Relaxed structures from a DFT study of these cases:
- a 2-atom Ni cluster on bare TaC(100)
- a single Ni adatom on bare TaC(100)
- a 3-atom Ni cluster on bare TaC(100)
- a 4-atom Ni cluster on bare TaC(100)
- a 5-atom Ni cluster on bare TaC(100)
- a 6-atom Ni cluster on bare TaC(100)

They can include metastable forms and reference structures, such as a clean host or a free molecule. Learned potentials proposed many of the starting structures, and made any amorphous part.

A slab (C52Ni6Ta52, net moment 2.1 μB), relaxed in r2SCAN+rVV10 with the first 52 atoms held:
110
Lattice="11.3545 0 0 0 11.3545 0 0 0 25.2" pbc="T T F"
C 0 0 2
Ta 2.184 0.437 2
C 4.367 0.873 2
Ta 6.551 1.31 2
C 8.734 1.747 2
Ta 10.918 2.184 2
C 1.747 2.62 2
Ta 3.93 3.057 2
C 6.114 3.494 2
Ta 8.298 3.93 2
C 10.481 4.367 2
Ta 1.31 4.804 2
C 3.494 5.24 2
Ta 5.677 5.677 2
C 7.861 6.114 2
Ta 10.044 6.551 2
C 0.873 6.987 2
Ta 3.057 7.424 2
C 5.24 7.861 2
Ta 7.424 8.298 2
C 9.608 8.734 2
Ta 0.437 9.171 2
C 2.62 9.608 2
Ta 4.804 10.044 2
C 6.987 10.481 2
Ta 9.171 10.918 2
Ta 0 0 4.227
C 2.184 0.437 4.227
Ta 4.367 0.873 4.227
C 6.551 1.31 4.227
Ta 8.734 1.747 4.227
C 10.918 2.184 4.227
Ta 1.747 2.62 4.227
C 3.93 3.057 4.227
Ta 6.114 3.494 4.227
C 8.298 3.93 4.227
Ta 10.481 4.367 4.227
C 1.31 4.804 4.227
Ta 3.494 5.24 4.227
C 5.677 5.677 4.227
Ta 7.861 6.114 4.227
C 10.044 6.551 4.227
Ta 0.873 6.987 4.227
C 3.057 7.424 4.227
Ta 5.24 7.861 4.227
C 7.424 8.298 4.227
Ta 9.608 8.734 4.227
C 0.437 9.171 4.227
Ta 2.62 9.608 4.227
C 4.804 10.044 4.227
Ta 6.987 10.481 4.227
C 9.171 10.918 4.227
Ta 2.185 0.446 6.383
Ta 6.542 1.313 6.395
Ta 10.919 2.193 6.384
Ta 3.926 3.061 6.45
Ta 8.297 3.939 6.4
C 3.494 5.24 6.445
Ta 3.057 7.418 6.441
Ta 7.428 8.287 6.398
Ta 0.435 9.16 6.394
Ta 4.808 10.034 6.393
Ta 9.168 10.914 6.395
C 11.353 0 6.473
C 4.366 0.869 6.487
C 8.73 1.746 6.476
C 1.74 2.615 6.493
C 6.118 3.489 6.495
C 10.475 4.359 6.503
Ta 1.298 4.814 6.457
Ta 5.675 5.679 6.464
C 7.866 6.114 6.502
Ta 10.059 6.54 6.471
C 0.873 6.998 6.481
C 5.249 7.865 6.499
C 9.608 8.735 6.479
C 2.62 9.617 6.485
C 6.988 10.478 6.476
Ta 8.733 1.727 8.545
Ta 6.989 10.49 8.548
Ta 11.347 11.349 8.539
Ta 4.376 0.846 8.565
Ta 1.722 2.565 8.611
C 3.933 3.015 8.624
Ta 6.159 3.455 8.606
Ta 10.461 4.295 8.637
C 1.302 4.774 8.577
Ta 3.484 5.233 8.599
C 5.712 5.679 8.643
Ta 7.868 6.122 8.599
Ta 0.877 7.073 8.639
C 3.051 7.473 8.606
Ta 5.266 7.911 8.619
Ta 9.588 8.774 8.558
Ta 2.615 9.653 8.561
C 2.179 0.434 8.732
C 6.55 1.302 8.736
C 10.908 2.175 8.729
C 8.295 3.919 8.734
C 10.021 6.583 8.7
C 7.427 8.306 8.739
C 0.441 9.193 8.721
C 4.806 10.046 8.735
C 9.169 10.924 8.727
Ni 3.7 3.538 10.386
Ni 1.483 5.012 10.388
Ni 5.168 5.583 10.4
Ni 10.665 6.148 10.382
Ni 3.096 6.996 10.377
Ni 3.29 5.263 11.89

A slab (C52Ni6Ta52), relaxed in RPBE with the first 52 atoms held:
110
Lattice="11.3545 0 0 0 11.3545 0 0 0 25.2" pbc="T T F"
C 0 0 2
Ta 2.184 0.437 2
C 4.367 0.873 2
Ta 6.551 1.31 2
C 8.734 1.747 2
Ta 10.918 2.184 2
C 1.747 2.62 2
Ta 3.93 3.057 2
C 6.114 3.494 2
Ta 8.298 3.93 2
C 10.481 4.367 2
Ta 1.31 4.804 2
C 3.494 5.24 2
Ta 5.677 5.677 2
C 7.861 6.114 2
Ta 10.044 6.551 2
C 0.873 6.987 2
Ta 3.057 7.424 2
C 5.24 7.861 2
Ta 7.424 8.298 2
C 9.608 8.734 2
Ta 0.437 9.171 2
C 2.62 9.608 2
Ta 4.804 10.044 2
C 6.987 10.481 2
Ta 9.171 10.918 2
Ta 0 0 4.227
C 2.184 0.437 4.227
Ta 4.367 0.873 4.227
C 6.551 1.31 4.227
Ta 8.734 1.747 4.227
C 10.918 2.184 4.227
Ta 1.747 2.62 4.227
C 3.93 3.057 4.227
Ta 6.114 3.494 4.227
C 8.298 3.93 4.227
Ta 10.481 4.367 4.227
C 1.31 4.804 4.227
Ta 3.494 5.24 4.227
C 5.677 5.677 4.227
Ta 7.861 6.114 4.227
C 10.044 6.551 4.227
Ta 0.873 6.987 4.227
C 3.057 7.424 4.227
Ta 5.24 7.861 4.227
C 7.424 8.298 4.227
Ta 9.608 8.734 4.227
C 0.437 9.171 4.227
Ta 2.62 9.608 4.227
C 4.804 10.044 4.227
Ta 6.987 10.481 4.227
C 9.171 10.918 4.227
Ta 6.544 1.313 6.421
Ta 8.297 3.93 6.421
Ta 10.051 6.548 6.421
Ta 7.417 8.289 6.425
Ta 0.444 9.181 6.428
Ta 4.796 10.034 6.428
Ta 9.178 10.926 6.425
C 11.352 0.002 6.52
Ta 2.183 0.448 6.494
C 4.372 0.865 6.522
C 8.734 1.749 6.506
Ta 10.928 2.19 6.493
C 1.746 2.62 6.473
Ta 3.93 3.056 6.456
C 6.121 3.489 6.524
C 10.474 4.372 6.524
Ta 1.311 4.804 6.456
C 3.495 5.241 6.473
Ta 5.667 5.671 6.493
C 7.861 6.112 6.506
C 0.868 6.996 6.522
Ta 3.057 7.413 6.494
C 5.243 7.859 6.519
C 9.607 8.738 6.501
C 2.62 9.608 6.516
C 6.988 10.477 6.501
Ta 8.714 1.742 8.612
Ta 7.881 6.119 8.612
Ta 5.279 7.905 8.649
Ta 9.594 8.734 8.598
Ta 2.62 9.608 8.637
Ta 7 10.481 8.598
Ta 11.316 11.31 8.649
C 2.188 0.408 8.745
Ta 4.42 0.838 8.659
Ta 1.751 2.628 8.653
C 3.952 3.039 8.654
Ta 6.16 3.463 8.659
Ta 10.435 4.398 8.659
C 1.289 4.822 8.654
Ta 3.49 5.232 8.653
Ta 0.82 7.023 8.659
C 3.053 7.454 8.745
C 6.555 1.299 8.807
C 10.878 2.18 8.755
C 8.297 3.93 8.805
C 5.716 5.681 8.755
C 10.04 6.562 8.807
C 7.434 8.3 8.793
C 0.427 9.178 8.808
C 4.813 10.038 8.809
C 9.161 10.915 8.793
Ni 2.221 1.032 10.505
Ni 0.127 2.453 10.511
Ni 3.687 3.207 10.485
Ni 1.552 4.654 10.485
Ni 5.113 5.409 10.51
Ni 3.017 6.828 10.504

A slab (C52Ni6Ta52, net moment 0.9 μB), relaxed in RPBE with the first 52 atoms held:
110
Lattice="11.3545 0 0 0 11.3545 0 0 0 25.2" pbc="T T F"
C 0 0 2
Ta 2.184 0.437 2
C 4.367 0.873 2
Ta 6.551 1.31 2
C 8.734 1.747 2
Ta 10.918 2.184 2
C 1.747 2.62 2
Ta 3.93 3.057 2
C 6.114 3.494 2
Ta 8.298 3.93 2
C 10.481 4.367 2
Ta 1.31 4.804 2
C 3.494 5.24 2
Ta 5.677 5.677 2
C 7.861 6.114 2
Ta 10.044 6.551 2
C 0.873 6.987 2
Ta 3.057 7.424 2
C 5.24 7.861 2
Ta 7.424 8.298 2
C 9.608 8.734 2
Ta 0.437 9.171 2
C 2.62 9.608 2
Ta 4.804 10.044 2
C 6.987 10.481 2
Ta 9.171 10.918 2
Ta 0 0 4.227
C 2.184 0.437 4.227
Ta 4.367 0.873 4.227
C 6.551 1.31 4.227
Ta 8.734 1.747 4.227
C 10.918 2.184 4.227
Ta 1.747 2.62 4.227
C 3.93 3.057 4.227
Ta 6.114 3.494 4.227
C 8.298 3.93 4.227
Ta 10.481 4.367 4.227
C 1.31 4.804 4.227
Ta 3.494 5.24 4.227
C 5.677 5.677 4.227
Ta 7.861 6.114 4.227
C 10.044 6.551 4.227
Ta 0.873 6.987 4.227
C 3.057 7.424 4.227
Ta 5.24 7.861 4.227
C 7.424 8.298 4.227
Ta 9.608 8.734 4.227
C 0.437 9.171 4.227
Ta 2.62 9.608 4.227
C 4.804 10.044 4.227
Ta 6.987 10.481 4.227
C 9.171 10.918 4.227
Ta 2.185 0.445 6.418
Ta 6.543 1.312 6.43
Ta 10.917 2.193 6.417
Ta 8.299 3.939 6.433
Ta 7.429 8.289 6.432
Ta 0.436 9.161 6.427
Ta 4.807 10.037 6.426
Ta 9.169 10.915 6.427
C -0.001 -0.001 6.497
C 4.366 0.87 6.513
C 8.731 1.745 6.501
C 1.742 2.616 6.517
Ta 3.927 3.061 6.477
C 6.118 3.49 6.52
C 10.476 4.361 6.534
Ta 1.299 4.812 6.483
C 3.494 5.24 6.48
Ta 5.676 5.677 6.489
C 7.865 6.114 6.527
Ta 10.056 6.541 6.5
C 0.872 6.997 6.516
Ta 3.055 7.419 6.466
C 5.247 7.864 6.525
C 9.608 8.734 6.503
C 2.62 9.615 6.514
C 6.989 10.479 6.5
Ta 4.375 0.845 8.619
Ta 8.734 1.729 8.6
C 1.304 4.78 8.643
Ta 9.589 8.775 8.611
Ta 2.615 9.648 8.619
Ta 6.991 10.49 8.601
Ta 11.348 11.35 8.591
Ta 1.722 2.566 8.655
C 3.932 3.019 8.69
Ta 6.16 3.452 8.653
Ta 10.463 4.303 8.695
Ta 3.488 5.232 8.66
C 5.706 5.678 8.705
Ta 7.867 6.122 8.654
Ta 0.869 7.063 8.698
C 3.054 7.464 8.669
Ta 5.271 7.912 8.663
C 2.179 0.432 8.803
C 6.551 1.3 8.806
C 10.909 2.175 8.8
C 8.294 3.919 8.805
C 10.022 6.58 8.761
C 7.429 8.306 8.809
C 0.439 9.192 8.791
C 4.808 10.046 8.804
C 9.17 10.925 8.798
Ni 3.742 3.506 10.496
Ni 1.473 4.99 10.493
Ni 5.205 5.595 10.512
Ni 10.603 6.176 10.504
Ni 3.085 7.023 10.488
Ni 3.321 5.263 12.052
